Formula  Symmetry  Functional  Remark  Result
CaHfBr₆  No. 162  r2SCAN+rVV10  -  Hf 5d PDOS per atom integrated over occupied states 2.5; Br 4p PDOS per atom integrated over occupied states 5.4; bromine 4p band centre (filled states only, valence band top at zero) -1.58 eV
Cm(BF4)3  P63/m  DFT-r2SCAN  -  net magnetic moment 7 μB per formula unit; spontaneous magnetization 0.40 T
Sm₂SnS₅  No. 55  r2SCAN shifted to the HSE06 gap  4f levels left out  calculated offset of the absorption onset above the band gap 0.32 eV; E_onset (direct absorption, α = 10/μm) 2.35 eV; direct optical absorption coefficient α at λ = 589 nm 3.2 per μm; maximum theoretical PV efficiency for a 0.5-micrometer-thick absorber (direct absorption only) 18.7 %
C₈H₆F₈N₄O₈  No. 14  r2SCAN+rVV10  -  C 2p PDOS per atom integrated over occupied states 1.9; carbon 2p band centre (filled states only, valence band top at zero) -6.16 eV; H 1s PDOS per atom integrated over occupied states 0.6; hydrogen 1s band centre (filled states only, valence band top at zero) -5.92 eV; O 2p PDOS per atom integrated over occupied states 4.4; oxygen 2p band centre (filled states only, valence band top at zero) -2.81 eV
Sc₄Pd₂Cu  No. 166  DFT-r2SCAN  -  average Sc Bader charge 1.49 e; average Pd Bader charge -2.37 e; average Cu Bader charge -1.21 e
Sc₃PdAu₂In₃  No. 189  DFT-r2SCAN  -  plasma frequency 3.09 eV; square root of the mean-square Fermi velocity 4.40 ×10⁵ m/s; ρ0λ product 24.2 ×10⁻¹⁶ Ω m²; lowest Drude plasma frequency 1.39 eV; ωp,max 4.98 eV; product of resistivity and electron mean free path along the most favourable axis 9.90 ×10⁻¹⁶ Ω m²
La₃Rh₄Ga₄  No. 12  DFT-r2SCAN  -  free-carrier plasma energy without interband screening 3.53 eV; minimum unscreened plasma energy over polarizations 2.47 eV; energy of the lowest-lying plasmon 12.88 eV; negative of the ratio of the real to the imaginary part of the permittivity at 633 nm 0.11; solar absorptance of an opaque sample 39 %; visible light transmittance of a 10 nm film 24 %
Ba3Ag2Sn3  Cmcm  DFT-r2SCAN  -  plasma frequency 2.17 eV; square root of the mean-square Fermi velocity 3.00 ×10⁵ m/s; ρ0λ product 34.5 ×10⁻¹⁶ Ω m²; lowest Drude plasma frequency 1.41 eV; ωp,max 2.90 eV; product of resistivity and electron mean free path along the most favourable axis 22.1 ×10⁻¹⁶ Ω m²
Rh4Zn3In  R-3m  DFT-r2SCAN  -  calculated band-gap energy 0.00 eV
Li2GaAlSi2O8·2H2O  P21  DFT-r2SCAN  -  calculated direct band gap 5.28 eV
LaAg₃Ti₄O₁₂  No. 204  DFT-r2SCAN  -  magnetic ordering (Curie) temperature 82 K; T_ord (mean field) 94 K; paramagnetic Curie temperature θp 94 K; magnon bandwidth W 99 meV
Pd2Au6Sn  P42/mnm  DFT-r2SCAN  -  volume 17.4 Å^3/atom
ordered Zr₀.₅Ti₀.₅As₀.₅P₀.₅  No. 186  DFT-r2SCAN  -  formation enthalpy -1.36 eV per atom
Nb₁₂O₂₉(SeO₄)  No. 5  r2SCAN shifted to the HSE06 gap  -  E_onset (direct absorption, α = 1/μm) 4.21 eV; calculated offset of the absorption onset above the band gap 0.74 eV; E_onset (direct absorption, α = 10/μm) 4.48 eV; direct optical absorption coefficient α at λ = 589 nm 0.00 per μm; maximum theoretical PV efficiency for a 0.5-micrometer-thick absorber (direct absorption only) 0.1 %
RhPt₃  No. 65  DFT-r2SCAN  -  Re εr at 633 nm wavelength -25; imaginary relative permittivity (2nk) at 633 nm 24
YSc3Se4  Cmmm  DFT-r2SCAN  -  volume 21.3 Å^3/atom